ZnNi4U in F-43m, #216, Cu substitutional on Ni, 1 in every 16 substituted by hybrid DFT (HSE06) (remark: doubtful: it includes the strain energy of another functional's geometry) -> substitution energy E_sub 0.46 eV
A15 trimolybdenum silicide in Pm-3n, #223, Cu substitutional on Mo, 1 in every 24 substituted by DFT (r2SCAN) -> substitution energy E_sub 1.91 eV
silver aluminum oxide (AgAlO2) in Pna2_1, #33, Pb substitutional on Ag, 1 in every 8 substituted by PET-OMAD-S (machine-learned potential) -> substitution energy E_sub -0.70 eV
NiZrHf2 in P4/mmm, #123, Co substitutional on Ni, 1 in every 8 substituted by PET-OMat-S (machine-learned potential) -> substitution energy E_sub 0.13 eV
KCu2NbSe4 in Pm, Sb substituting for Se (next to 1 Cu and 1 Nb), 1 in 16 by r²SCAN+D3(BJ) -> substitution energy E_sub 2.45 eV
B2 TiRu in Pm-3m, Cd substituting for Ti, 1 in 16 by SevenNet-0 (machine-learned potential) -> substitution energy E_sub 1.79 eV
ordered TaW0.5Mo0.5Se4 in P1, #1, S substitutional on Se (site 7 of 8), 1 in every 16 substituted by rVV10 -> substitution energy E_sub -0.70 eV
TiWNb2Si4 in Pmm2, #25, Mo substitutional on W, 1 in every 4 substituted by r²SCAN+SOC (remark: doubtful: it includes the strain energy of another functional's geometry) -> substitution energy E_sub -0.42 eV
Al3Pd2Ba in Cmcm, #63, Ag substitutional on Pd, 1 in every 8 substituted by LAK (remark: doubtful: it includes the strain energy of another functional's geometry) -> substitution energy E_sub 1.54 eV
indium bismuthide (InBi) in P-6m2, #187, Sn substitutional on In, 1 in every 18 substituted by DFT (r2SCAN) (remark: doubtful) -> substitution energy E_sub -0.03 eV
Ga3NiIr4Y2 in C222, #21, Fe substitutional on Ir (site 1 of 3), 1 in every 12 substituted by PET-OMat-S (machine-learned potential) -> substitution energy E_sub 0.78 eV
Li6S2Se in C2/m, #12, As substitutional on S, 1 in every 8 substituted by DFT-PBEsol -> substitution energy E_sub 3.45 eV
Cs2BaCd2Se4 in C2/m, Sb substituting for Se (3-fold site), 1 in 12 by AM05 (remark: doubtful: it includes the strain energy of another functional's geometry) -> substitution energy E_sub 2.31 eV
kesterite copper zinc tin sulfide, Ag substitutional on Sn, 1 in every 4 substituted by rev-vdW-DF2 (remark: doubtful: it includes the strain energy of another functional's geometry) -> substitution energy E_sub 1.39 eV
L10 CuAu, Er substitutional on Au, 1 in every 16 substituted by SevenNet-0 (machine-learned potential) -> substitution energy E_sub -1.11 eV
Cu4AgDy in F-43m, #216, In substitutional on Ag, 1 in every 4 substituted by hybrid DFT (HSE06) (remark: doubtful: it includes the strain energy of another functional's geometry) -> substitution energy E_sub -5.66 eV
KTO (KTaO3) in Pm-3m, #221, Cd substitutional on K, 1 in every 8 substituted by SevenNet-0 (machine-learned potential) -> substitution energy E_sub 2.91 eV
Pt2FeW in P4/mmm, #123, Mo substitutional on W, 1 in every 8 substituted by DFT-PBEsol -> substitution energy E_sub -0.19 eV
AgGaP2Se6 in P-31c, Sn substituting for Ga, 1 in 4 by SevenNet-l3i5+D3(BJ) (machine-learned potential) -> substitution energy E_sub 0.31 eV
ZnLiBO3 in P-1, #2, Ge substitutional on B (site 2 of 2), 1 in every 8 substituted by DFT-PBEsol -> substitution energy E_sub 4.15 eV
SnMgPAs in I2_12_12_1, #24, Ga substitutional on Sn, 1 in every 8 substituted by PET-OMAD-S (machine-learned potential) -> substitution energy E_sub 0.00 eV
Al6NiRu5 in P4/mmm, #123, Fe substitutional on Ru (site 3 of 3), 1 in every 20 substituted by DFT (LDA) (remark: doubtful: it includes the strain energy of another functional's geometry) -> substitution energy E_sub 0.81 eV
Al2Ni6Y3 in Im-3m, #229, Sn substitutional on Al, 1 in every 8 substituted by GAM -> substitution energy E_sub 0.16 eV
BeCsCl3 in C2/m, #12, Se substitutional on Cl (3-fold site), 1 in every 18 substituted by hybrid DFT (HSE06) -> substitution energy E_sub 2.66 eV
BaBi2F12 in P-1, O substituting for F (site 4 of 6), 1 in 24 by DFT (LDA) -> substitution energy E_sub 3.26 eV
HfBiCuS4 in Imma, #74, Zr substitutional on Hf, 1 in every 4 substituted by MACE-MPA-0 (machine-learned potential) -> substitution energy E_sub 0.11 eV
TiTa2C2 in C2/c, O substituting for C, 1 in 12 by DFT (r2SCAN) -> substitution energy E_sub -2.33 eV
Ba4Sb3 in I-43d, #220, Cs substitutional on Ba, 1 in every 16 substituted by DFT (r2SCAN) -> substitution energy E_sub 2.22 eV
AgPd4Sc3 in R-3m, #166, Ni substitutional on Pd (next to 3 Ag, 6 Pd and 5 Sc), 1 in every 16 substituted by r²SCAN+rVV10 -> substitution energy E_sub 0.97 eV
Ca2LiNTe in P4/mmm, #123, Co substitutional on Li, 1 in every 6 substituted by DFT-PBEsol (remark: doubtful) -> substitution energy E_sub 1.43 eV
Au5Ni3 in Cmmm, #65, Pd substitutional on Au (site 1 of 3), 1 in every 20 substituted by DFT-PBEsol -> substitution energy E_sub -0.22 eV
Nb6TaC3N4 in Cm, #8, O substitutional on N (site 4 of 4), 1 in every 12 substituted by hybrid DFT (HSE06) (remark: doubtful: it includes the strain energy of another functional's geometry) -> substitution energy E_sub -2.11 eV